First-principles data

| compound | space group | theory | result |
|---|---|---|---|
| C28H22Cl2N4O8Re2 | P-1, No. 2 | r²SCAN+rVV10 | effective mass of holes in a direction inclined at 9° to [1−10] 38 m₀ |
| CsAgP2O6 | P21/c | r²SCAN | effective mass of holes in a direction inclined at 9° to [101] 18 m₀; effective mass of holes in the b direction 18 m₀; [10−1] hole mass 38 m₀ |
| S3SbV | Pnma, No. 62 | r²SCAN+rVV10 | hole mass parallel to the c-axis 0.64 m₀; effective mass of holes in the b direction 1.1 m₀; hole effective mass along a 1.6 m₀ |
| alpha-MnMoO4-type chromium orthovanadate | - | r²SCAN+U | effective mass of holes in the b direction 4.5 m₀; valence-band hole effective mass at an angle of 2° to a 34 m₀ |
| Sr2AcPaN4 | P2/m | r²SCAN | effective mass of holes in a direction inclined at 10° to [10−1] 0.41 m₀; effective mass of holes in a direction inclined at 11° to [101] 3.0 m₀; effective mass of holes in the b direction 3.8 m₀ |
| rubidium potassium platinum carbide RbKPtC2 | P3m1, No. 156 | r²SCAN | hole mass parallel to the c-axis 0.16 m₀ |
| lithium strontium copper oxide LiSrCuO2 | P2/c, No. 13 | r²SCAN | hole mass parallel to the c-axis 0.64 m₀; effective mass of holes in the b direction 0.96 m₀; m_h* normal to the bc plane 2.6 m₀ |
| lanthanum cobalt fluoride LaCoF5 | C2/c, No. 15 | r²SCAN+U | valence-band hole effective mass at an angle of 4° to a 44 m₀ |
| cesium actinium niobium oxide Cs3AcNb2O8 | P-3m1, No. 164 | r²SCAN | hole effective mass in the ab plane 13 m₀; hole mass parallel to the c-axis 4.0 m₀ |
| thallium barium protactinium sulfide TlBaPaS4 | I4mm, No. 107 | r²SCAN+rVV10 | hole effective mass in the ab plane 1.4 m₀; hole mass parallel to the c-axis 0.70 m₀ |
| BiCl3O3Sr3 | Pnma, No. 62 | r²SCAN | hole mass parallel to the c-axis 10 m₀; effective mass of holes in the b direction 13 m₀; hole effective mass along a 24 m₀ |
| C5H5Cl2Ru | C2/c | r²SCAN+rVV10 | effective mass of holes in a direction inclined at 28° to [101] 16 m₀; effective mass of holes in the b direction 18 m₀; effective mass of holes in a direction inclined at 11° to [10−1] 50 m₀ |
| BaPdO(AsO4) | C2/c | r²SCAN | effective mass of holes in a direction inclined at 16° to [10−1] 2.7 m₀; effective mass of holes in a direction inclined at 11° to [101] 3.9 m₀; effective mass of holes in the b direction 4.0 m₀ |
| potassium cobalt vanadium chloride KCoVCl6 | C2, No. 5 | r²SCAN+U+rVV10 | effective mass of holes in a direction inclined at 14° to [10−1] 5.0 m₀; effective mass of holes in a direction inclined at 10° to [101] 7.6 m₀; effective mass of holes in the b direction 8.3 m₀ |
| silver palladium chloride Ag2PdCl6 | Pnnm, No. 58 | r²SCAN | effective mass of holes in the b direction 1.4 m₀; hole effective mass along a 4.0 m₀; hole mass parallel to the c-axis 6.4 m₀ |
| calcium platinum oxide CaPtO3 | Cmcm, No. 63 | r²SCAN | hole mass parallel to the c-axis 1.0 m₀; hole effective mass along a 5.9 m₀; effective mass of holes in the b direction 26 m₀ |
| Br3O10Pr5Te2 | C2/m, No. 12 | r²SCAN | effective mass of holes in the b direction 0.93 m₀; valence-band hole effective mass at an angle of 8° to the reciprocal axis a* 24 m₀ |
| Cl9Cs2Sb2Tl | P-3m1, No. 164 | r²SCAN+rVV10 | hole effective mass in the ab plane 2.0 m₀; hole mass parallel to the c-axis 0.56 m₀ |
| Cs4AuSF | I4mm | r²SCAN+rVV10 | hole effective mass in the ab plane 5.1 m₀ |
| MgGaCrO4 | P4122 | r²SCAN+U | hole effective mass in the ab plane 12 m₀; hole mass parallel to the c-axis 21 m₀ |
| BaLiS3Sb | Pbam, No. 55 | r²SCAN+rVV10 | effective mass of holes in the b direction 1.2 m₀; hole effective mass along a 1.4 m₀; hole mass parallel to the c-axis 9.2 m₀ |
| Cu2SiTe2Se | Cmc21 | r²SCAN | hole effective mass along a 0.48 m₀; effective mass of holes in the b direction 0.66 m₀; hole mass parallel to the c-axis 0.84 m₀ |
| sodium manganese oxide Na4Mn2O5 | Fddd, No. 70 | r²SCAN+U | hole effective mass along a 4.4 m₀; effective mass of holes in the b direction 6.8 m₀ |
| Cm6ReO12 | R-3 | r²SCAN | hole effective mass in the ab plane 48 m₀ |
| cesium rubidium potassium antimonide CsRbKSb | P-3m1, No. 164 | r²SCAN+rVV10 | hole effective mass in the ab plane 2.3 m₀; hole mass parallel to the c-axis 3.8 m₀ |
| baryte (barium sulfate) | - | r²SCAN | effective mass of holes in the b direction 6.5 m₀; hole mass parallel to the c-axis 8.4 m₀; hole effective mass along a 21 m₀ |
| sodium lithium neptunium sulfide NaLi2NpS4 | I-4m2, No. 119 | r²SCAN | hole effective mass in the ab plane 2.7 m₀; hole mass parallel to the c-axis 6.6 m₀ |
| BrClLiNa | P63mc, No. 186 | r²SCAN+rVV10 | hole effective mass in the ab plane 3.1 m₀; hole mass parallel to the c-axis 5.4 m₀ |
| C10H14N2O2S | P-1, No. 2 | r²SCAN+rVV10 | effective mass of holes in a direction inclined at 8° to [011] 4.5 m₀; effective mass of holes in a direction inclined at 25° to [1−11] 17 m₀ |
| Ba3In2O9Te | Immm, No. 71 | r²SCAN | hole effective mass along a 0.43 m₀; hole mass parallel to the c-axis 21 m₀ |
| rubidium silver yttrium fluoride Rb2AgYF6 | P21/c, No. 14 | r²SCAN | effective hole mass along the ab-plane normal 3.3 m₀; effective mass of holes in the b direction 9.8 m₀; hole effective mass along a 9.9 m₀ |
| barium neodymium iridium oxide Ba3NdIrO6 | R-3c, No. 167 | r²SCAN | hole effective mass in the ab plane 4.4 m₀; hole mass parallel to the c-axis 5.1 m₀ |